First-principles data

| Formula | Space group | System | Theory | Remark | Result |
|---|---|---|---|---|---|
| hexagonal CoPt2(10-10) | P-62m, #189 | 12.6 Å thick | HSE06 hybrid DFT | doubtful | E_vac − EF 4.99 eV |
| monoclinic TiCu2Al3 | Pm, #6 | neutral Ti-on-Al antisite (site 1 of 3), 24 atoms per supercell | MS-B86bl | - | density of states N(E) averaged over approximately EF ± 0.4 eV 0.460 states/eV per atom |
| Ni2CuIn2 | P-3m1 | (10-10) surface, 3.6 Å film | N12 | doubtful | density of states N(E) averaged over approximately EF ± 0.2 eV 0.841 states/eV per atom |
| Ni6SbTe2 | I4mm | (100) surface, 5.6 Å film | r2SCAN meta-GGA | doubtful: the cells may differ in a second way, such as a distortion that only some of them made, so their differences needn't come from the stated change | E_vac − EF 4.60 eV |
| monoclinic Zr7C3N4 | C2/m, #12 | - | GGA-PBEsol | - | density of states N(E) averaged over approximately EF ± 0.4 eV 0.260 states/eV per atom |
| BeHgS2 | I-42d | (110) surface, 7.7 Å film | GGA-PBEsol | - | E_surf 0.43 J m⁻² |
| monoclinic Sc2Ni3SnGe | Pm, #6 | - | BEEF-vdW | - | density of states N(E) averaged over approximately EF ± 0.4 eV 0.671 states/eV per atom; enthalpy of mixing ΔH_mix from the R3m end members Sc2Ni3Sn2 and Sc2Ni3Ge2 11.66 meV atom⁻¹ |
| V5Co8 | R-3m | - | GGA-PBEsol | - | formation energy -0.13 eV atom⁻¹ |